Formula & Symmetry & Case & Method & Remark & Result \\
\hline
SrZr$_4$CN$_4$ & R$\bar{3}$m & (0001)-oriented surface & r²SCAN & on (0001), with the saddle 0.50 eV below the gas & r2SCAN activation energy for NH$_3$ dissociation from the gas phase 0.00 eV \\
lithium europium arsenide (LiEuAs) & Pnma & (102)-oriented surface & r²SCAN & on (102), N next to Eu and Li, H to As and Eu & r2SCAN activation energy for NH$_3$ dissociation from the gas phase 0.04 eV; activation barrier E$_a$ for NH$_3$(ads) dissociation calculated with the r2SCAN functional 0.87 eV; energy of the NH$_3$ dissociation transition state with the r2SCAN functional 0.04 eV \\
yttrium gallium telluride (Y$_4$GaTe$_3$) & I$\bar{4}$3m & (100)-oriented surface & r²SCAN & on (100), with the saddle 0.05 eV below the gas & r2SCAN activation energy for NH$_3$ dissociation from the gas phase 0.00 eV \\
orthorhombic GdTiO$_3$ & - & (100)-oriented surface & r²SCAN & on (100), with the saddle 0.52 eV below the gas & r2SCAN activation energy for NH$_3$ dissociation from the gas phase 0.00 eV \\
La$_5$Se$_2$S$_5$ & C2/m & (001)-oriented surface & r²SCAN & on the LaS side of (001), N next to La, H to S & r2SCAN activation energy for NH$_3$ dissociation from the gas phase 0.31 eV; activation barrier E$_a$ for NH$_3$(ads) dissociation calculated with the r2SCAN functional 1.30 eV; energy of the NH$_3$ dissociation transition state with the r2SCAN functional 0.31 eV; r²SCAN co-adsorption energy of adjacent NH$_3$ fragments -0.04 eV \\
CrB-type PrNi & - & (010)-oriented surface & r²SCAN & on (010), with the saddle 0.01 eV below the gas & r2SCAN activation energy for NH$_3$ dissociation from the gas phase 0.00 eV \\
aluminum bismuth antimonide (Al$_2$BiSb) & I$\bar{4}$2d & (110)-oriented surface & r²SCAN & on (110), with the saddle 0.07 eV below the gas & r2SCAN activation energy for NH$_3$ dissociation from the gas phase 0.00 eV \\
YCu$_6$Ga$_6$ intermetallic & Immm & (001)-oriented surface & r²SCAN & on the YCu2Ga2 side of (001), with the saddle 0.07 eV below the gas & r2SCAN activation energy for NH$_3$ dissociation from the gas phase 0.00 eV \\
Nd$_4$SmTbTa$_2$N$_8$ & C2 & (20$\bar{1}$)-oriented surface & r²SCAN & on the Nd2TbTaN3 side of (20−1), with the saddle 0.31 eV below the gas & r2SCAN activation energy for NH$_3$ dissociation from the gas phase 0.00 eV \\
barium zinc tin oxide (Ba$_6$ZnSnO$_2$) & Amm2 & (011)-oriented surface & r²SCAN & on the first side of (011), with the saddle 0.25 eV below the gas & r2SCAN activation energy for NH$_3$ dissociation from the gas phase 0.00 eV \\
Ba$_4$GeSi & P4/mmm & (101)-oriented surface & r²SCAN & on (101), with the saddle 0.01 eV below the gas & r2SCAN activation energy for NH$_3$ dissociation from the gas phase 0.00 eV \\
calcium nickel silicide (Ca$_2$NiSi$_3$) & Fmmm & (111)-oriented surface & r²SCAN & on (111), N next to Ca, H to Ca and Ni & r2SCAN activation energy for NH$_3$ dissociation from the gas phase 0.30 eV; activation barrier E$_a$ for NH$_3$(ads) dissociation calculated with the r2SCAN functional 1.06 eV; energy of the NH$_3$ dissociation transition state with the r2SCAN functional 0.3 eV \\
tin silicide (Sn$_3$Si) & I$\bar{4}$2d & (100)-oriented surface & r²SCAN & on (100), N next to Si, H to Sn & r2SCAN activation energy for NH$_3$ dissociation from the gas phase 0.53 eV; activation barrier E$_a$ for NH$_3$(ads) dissociation calculated with the r2SCAN functional 1.38 eV; energy of the NH$_3$ dissociation transition state with the r2SCAN functional 0.53 eV; r²SCAN co-adsorption energy of adjacent NH$_3$ fragments -0.67 eV \\
Hf$_2$NbMo$_2$C$_4$H & C2/m & (010)-oriented surface & r²SCAN & on (010), N next to Hf, H to Hf and Mo & r2SCAN activation energy for NH$_3$ dissociation from the gas phase 0.10 eV; activation barrier E$_a$ for NH$_3$(ads) dissociation calculated with the r2SCAN functional 1.12 eV; energy of the NH$_3$ dissociation transition state with the r2SCAN functional 0.1 eV \\
samarium hafnium nitride (Sm$_2$HfN$_3$) & P$\bar{3}$m1 & (10$\bar{1}$2)-oriented surface & r²SCAN & on (10−12), with the saddle 0.32 eV below the gas & r2SCAN activation energy for NH$_3$ dissociation from the gas phase 0.00 eV \\
calcium magnesium germanide (CaMgGe) & Pnma & (101)-oriented surface & r²SCAN & on (101), with the saddle 0.17 eV below the gas & r2SCAN activation energy for NH$_3$ dissociation from the gas phase 0.00 eV \\
Ba$_4$As$_2$Br & R$\bar{3}$m & (10$\bar{1}$10)-oriented surface & r²SCAN & on (1 0 −1 10), N next to Ba, H to As and Ba & r2SCAN activation energy for NH$_3$ dissociation from the gas phase 0.22 eV; activation barrier E$_a$ for NH$_3$(ads) dissociation calculated with the r2SCAN functional 0.87 eV; energy of the NH$_3$ dissociation transition state with the r2SCAN functional 0.22 eV \\
Sc$_2$MgMn$_2$Ni$_2$Cu$_2$Sb$_5$ & R3m & (0001)-oriented surface & r²SCAN & on the Mg side of (0001), N next to Mg, H to Cu & r2SCAN activation energy for NH$_3$ dissociation from the gas phase 0.12 eV; activation barrier E$_a$ for NH$_3$(ads) dissociation calculated with the r2SCAN functional 1.04 eV; energy of the NH$_3$ dissociation transition state with the r2SCAN functional 0.12 eV \\
Ga$_4$Al$_{12}$As$_{15}$Te & I$\bar{4}$3m & (110)-oriented surface & r²SCAN & on the GaAl3As4 side of (110), with the saddle 0.29 eV below the gas & r2SCAN activation energy for NH$_3$ dissociation from the gas phase 0.00 eV \\
YSiO & R$\bar{3}$m & (10$\bar{1}$4)-oriented surface & r²SCAN & on (10−14), with the saddle 0.01 eV below the gas & r2SCAN activation energy for NH$_3$ dissociation from the gas phase 0.00 eV \\
ThGeO & Cmcm & (021)-oriented surface & r²SCAN & on (021), with the saddle 0.06 eV below the gas & r2SCAN activation energy for NH$_3$ dissociation from the gas phase 0.00 eV \\
HfCu6Ga4Al2 & Immm & (101) surface & r²SCAN & on the first side of (101), with the saddle 0.18 eV below the gas & r2SCAN activation energy for NH$_3$ dissociation from the gas phase 0.00 eV \\
LiCa2Si3 & P6/mmm & (10-11) surface & r²SCAN & on (10−11), with the saddle 0.38 eV below the gas & r2SCAN activation energy for NH$_3$ dissociation from the gas phase 0.00 eV \\
neodymium yttrium tantalum nitride (Nd$_2$YTaN$_4$) & C2/c & (20$\bar{1}$)-oriented surface & r²SCAN & on (20−1), with the saddle 0.28 eV below the gas & r2SCAN activation energy for NH$_3$ dissociation from the gas phase 0.00 eV \\